First-principles data

| Formula | Space group | Functional | D<sub>calc</sub> [g/cm3] | Energy relative to the most stable decomposition products [meV per atom] | E<sub>coh</sub> [eV per atom] | DOS(E<sub>F</sub>) [per eV per atom] |
|---|---|---|---|---|---|---|
| La<sub>6</sub>N<sub>5</sub>F | P3<sub>1</sub>12, No. 151 | r²SCAN | 6.92 | -31 | 5.87 | 0.24 |